With r2SCAN, we obtain for N on S's site next to N on S's site in 2H-WS2 (space group P63/mmc) (2H polytype, at the measured lattice, charge 0, Cs symmetry) an average N–W distance over 3 neighbors for the second of the defect's two N atoms of 2.011 Å, a ⟨d(N–W)⟩ over 3 W neighbors of one of the defect's two N atoms of 2.011 Å and a net μ_spin of 0 μB.
With HSE06 on r²SCAN geometries, we obtain for an O atom (bonded to 1 In, 1 Ga and 1 Zn at 1.86 to 2.06 Å) in amorphous multicomponent oxide with In, Ga and Zn cations in a mole ratio of 2:3:1 (defect-free, quenched sample 5) (remark: such values missed their lab check; a learned potential made the glass) a C_Q (e²qQ/h) of ¹⁷O of 4.84 MHz.